Computed values

According to DFT-PBE, TaNbO5 (I4mm) has an a-axis lattice constant of 5.280 Å, a unit-cell edge length c of 9.638 Å, a D_calc of 4.374 g/cm^3 and an average nearest-neighbor distance of 1.916 Å.

According to optB88-vdW, HfSiC2 (P63mc) (+1.6% biaxial strain in the (0001) plane, other dimensions held) has a calculated E_g (direct) of 1.303 eV.

At the DFT-PBEsol level, TiHfSrBaO₆ (Pmmm) (+2% biaxial strain in the (100) plane) shows an effective mass of electrons of 0.63 m₀.

At the DFT-HSE06 level, YCuS₂ (Pnma) shows a calculated electronic band gap of 1.96 eV.

At the DFT-PBE level, SnZrMg₄Si₂N₈ (P1) shows an effective mass of electrons of 0.36 m₀.

At the DFT-PBE level, HfSi₂O₆ (C222) shows an average volume per atom of 17.0 Å³/atom.

According to AM05, WC (tungsten carbide) (Cmcm) (-3.6% uniaxial strain along [100]) has a density of states within about 0.2 eV of the Fermi energy of 0.406 states/eV per atom and a Fermi-surface average of v_F of 7.508 10⁵ m/s.

At the PBE+D3(BJ)+U level, ZnSnO2 (P4mm) shows an average volume per atom of 16.6 Å³/atom.